Calculated properties

formula & symmetry & theory & mean distance from Br to its 6 nearest neighbours [Å] & mean distance from I to its 6 nearest neighbours [Å] \\
\hline
Br$_2$Cl$_9$ILi$_{12}$ & C2/m, monoclinic & DFT (PBE) & 2.712 & 2.840 \\